Formula, System, Method, Remark, Change in vacuum level on adsorption (after minus before) [eV]
amorphous SiO2 surface with OH at an areal density of 4.1 nm⁻², "reacted HCHO (inserted into a surface Si-O bond), adsorbed at an areal density of 0.69/nm²", r²SCAN on r²SCAN+rVV10 geometries, "one small patch, and a learned potential made the glass; the surface is metastable, as it has a lower form; other products may be lower", -0.32